Calculated properties

gaseous WO(HCOO)(OH)Cl2
functional: ωB97X-D3(BJ)
dipole moment: 2.54 D

fluorine-passivated Si(100)-2×1 surface with a single F on every dimer atom, C atom (bonded to 3 H and N; C-N 1.47 Å; one of 3 alike) of intact adsorbed HfCp(NMe2)3, adsorbed at a surface density of 0.85 × 10¹⁴ per cm²
functional: HSE06 ΔSCF on r²SCAN+rVV10 geometries
remark: its lab check passed, but had no case like this; partly dissociated, with a bond stretched by over 18%; at best metastable, as a reacted form is lower
core-level C 1s binding energy (from the vacuum level of the adsorbate-free surface, calibrated to one measured line): 291.37 eV

Ni(CH2CHCH2)2/Si-terminated NiSi2(111) with an Cl precoverage of 7.8 nm⁻², in-plane cell area 1.15 nm²
functional: rev-vdW-DF2
remark: this method missed its lab check on clean surfaces; it may split as it lands; it binds differently on the clean surface
change in adsorption energy from the clean surface (positive if weaker): 2.31 eV

gas-phase conversion of Cu(acac) into CuH(acac)(CH3) by oxidative addition of CH4, acac: acetylacetonate
functional: ωB97M-V on a saddle from the learned potential OrbMol-v2
remark: not checked against measurements; DFT didn't confirm this saddle
transition-state electronic energy relative to the separated reactants (triplet path): 411.8 kJ/mol

molybdenum monocarbide (P-6m2), tin-for-molybdenum substitution, chemical potentials bounded by the elemental phases or spontaneous vacancy formation, competing compounds not considered
functional: r²SCAN
remark: not checked against measurements
solution energy (Mo-rich, Sn from bulk Sn): 5.35 eV
solution energy (C-rich, Sn from bulk Sn): 4.92 eV

ZrSSe (S-Zr-Se from the bottom) on ZrSe2 bilayer in AbC AbC stacking, registry given bottom first, anions in caps, strained to a shared lattice constant a
functional: r²SCAN+rVV10
remark: not checked against measurements
interlayer spacing between the facing atomic planes: 3.047 Å
electrostatic potential step (vacuum above minus below): -59.1 mV
interlayer shear mode of rigid layers: 17.2 cm-1
interlayer breathing mode of rigid layers: 33.7 cm-1
electron transfer from the lower layer to the upper: -0.19 ×10¹² cm⁻²

vanadium interstitial in amorphous Ti42Si8N50, inserted into the largest voids, then relaxed, average over sites
functional: RPBE on r²SCAN geometries
remark: the same calculation in r2SCAN missed its lab check; a learned potential made the glass; single hops understate the barrier to diffusion
barrier of the easiest single hop: 1.43 eV
solution energy at the easiest hop's saddle (against bulk V): 1.13 eV

α-quartz silicon(IV) oxide, nitrogen-boron pair (N_O–B_Si), lowest-energy configuration for each charge state
functional: DD-r²SCAN
remark: the spin is unsure; the supercell may bias an open shell's anisotropy; not checked against measurements
lowest principal value of the elastic dipole (positive if it expands the crystal) (charge 0): -2.8 eV
middle principal value of the elastic dipole (positive if it expands the crystal) (charge 0): -2.6 eV
highest principal value of the elastic dipole (positive if it expands the crystal) (charge 0): 0.7 eV

near-interface oxygen vacancy in a-Y2O3/a-SiO2, 5.3 Å into the a-Y2O3 layer from interface 1, bonded to 3 Y, E_F at E_V(a-Y2O3), reference: O2 molecules
functional: r²SCAN
remark: one site in one model; not checked against measurements
formation energy (charge +1): 3.11 eV
formation energy (charge 0): 6.52 eV

antimony interstitial in amorphous Si3N4, charge state +1, E_F at midgap, averaged over the lowest-energy site of each cell
functional: r²SCAN+rVV10 on r²SCAN geometries
remark: not checked against measurements; a learned potential made the glass; the guest binds to a flaw of the glass in some cells
solution energy (against a free Sb atom): 0.25 eV

elementary step SiH2I2* → SiHI2* + H* on the Si termination of tetragonal WSi2(112) at 6.4 nm⁻² Br precoverage, in-plane cell area 1.24 nm²
functional: optB88-vdW//rev-vdW-DF2
remark: the same calculation in rev-vdW-DF2 missed its lab check on clean surfaces' barriers; the surface itself rearranges; the layer has a lower arrangement that the search missed; the layer rearranges into a higher form than its reference, and a lower one may exist
activation barrier from the adsorbed reactant: 1.84 eV

amorphous InGaZnO_x (In/Ga/Zn molar ratio 2/3/1), In atom (bonded to 5 O and 1 H; to 6 O without the defect; 2.11 Å from the defect) at an O vacancy holding two H (charge +2; as one H on metal and a hydroxyl; the missing O was bonded to 1 In and 2 Ga; nearest metals Ga at 1.9 Å, In at 2.1 Å, Ga at 2.5 Å, In at 3.1 Å and Ga at 3.5 Å)
functional: r²SCAN
remark: such values missed their lab check, which had only other elements; a learned potential made the glass
quadrupole coupling C_Q of ¹¹⁵In: 237 MHz
field-gradient asymmetry η: 0.32

bulk solid phase of GaF3 (R-3c), etch reaction GaF3(s) + CF3COOH(g) → GaF2(CF3COO)(g) + HF(g)
functional: ωB97M-V//r²SCAN+rVV10
remark: only r2SCAN+rVV10 has a lab check's verdict
overall reaction energy per atom removed: 2.44 eV

the aqueous cleavage of the Ge-H bond of Ge(SiH3)3-H (a cluster model of SiGe) by water (helped by NH3), 3 further explicit waters, etchant at 1 mol/L, direct path with no adduct
functional: PBE0-D3(BJ)/SMD//B3LYP-D4
remark: this method missed its lab check; ωB97M-V's barriers for Ge and SiGe are far above those from measured etch rates
Gibbs energy barrier at 25 °C (largest rise from the reactants or any minimum reached first): 134.0 kJ/mol
log10 of the Eyring rate per bond in s⁻¹ (25 °C, 1 mol/L of etchant): -10.7

reaction Ir(C2H4)2(Cp)* + O* → Ir(cyclo[CCHCHCHCH])(C2H4)2* + OH* on Ir(111) precovered with 7.4 O per nm², in-plane cell area 1.61 nm²
functional: harmonic transition-state theory on rev-vdW-DF2
remark: this method missed its lab check on clean surfaces' barriers; may be too fast, as any rise to the separated fragments isn't counted
log10 of the forward rate constant in s⁻¹ (200 °C, per site at unit coverages): 6.0
log10 of the forward rate constant in s⁻¹ (300 °C, per site at unit coverages): 7.4
log10 of the forward rate constant in s⁻¹ (400 °C, per site at unit coverages): 8.3

HF2⁻ attack on a Si(OH)3-GeH3 cluster representing SiGe with Si–Ge bond rupture in aqueous medium, associative attack at 1 molar etchant, with 3 more water molecules included explicitly
functional: LC-ωPBE-D3(BJ)/SMD//B3LYP-D4
remark: this method missed its lab check
Gibbs energy of the second intermediate relative to the separated reactants (with the bond broken and a new group on the center, 25 °C): 35.0 kJ/mol